Computed values

With hybrid DFT (HSE06), we obtain for H interstitial in amorphous SnO2 (averaged over sites) (remark: a learned potential made the glass; not checked against measurements; leaves out levels buried in the valence band, so may be too shallow; some of its traps are shallow in r2SCAN, and may ionise in a larger cell) a filled Kohn-Sham defect level relative to the conduction band minimum, charge -1, as a hydroxyl beside two trapped electrons of -0.92 eV.
With HISS, we obtain for single hydrogen atom at an oxygen vacancy site in amorphous Ga-Sn-Zn oxide, cation ratio Ga:Sn:Zn = 1:2:4 (averaged over sites) (remark: a learned potential made the glass; not checked against measurements; leaves out levels buried in the valence band, so may be too shallow; some of its traps are shallow in r2SCAN, and may ionise in a larger cell) an E_KS − E_CBM for the filled defect level, q = -1 of -1.72 eV.